Simulation summary

the reaction cyclo[CH2CHCHCHCHCH]* → C6H6* + H* on Ru(0001)
functional: r²SCAN+rVV10//rev-vdW-DF2
remark: the same calculation in rev-vdW-DF2 missed its lab check
activation barrier from the adsorbed reactant: 0.51 eV

loss of one H atom from adsorbed SiH₂CH₃ to the Mo(110) surface, leaving SiHCH₃* and H*
functional: r²SCAN+rVV10//rev-vdW-DF2
remark: the same calculation in rev-vdW-DF2 missed its lab check
activation barrier from the adsorbed reactant: 0.06 eV